r2SCAN predicts that IrSbSe [Pca21] has a VB1–VB2 splitting of 0.08 eV. r2SCAN+rVV10 gives InSn₃Cl₇ [No. 12] a VB1–VB2 splitting of 0.14 eV. r2SCAN gives Na₃Al₂As₃ [No. 63] a VB1–VB2 splitting of 0.23 eV. r2SCAN predicts that xenotime-type lanthanum phosphate has a VB1–VB2 splitting of 0.00 eV. r2SCAN+rVV10 gives HgBrF₅ [No. 15] a VB1–VB2 splitting of 0.28 eV. r2SCAN+rVV10 predicts that Li₂Ba₄Cd₃As₆ [No. 63] has a VB1–VB2 splitting of 0.00 eV. r2SCAN+rVV10 gives CsSnSe3 [P-1] a VB1–VB2 splitting of 0.25 eV. r2SCAN gives ZrTiPd₂Sn₂ [No. 6] a VB1–VB2 splitting of 0.00 eV.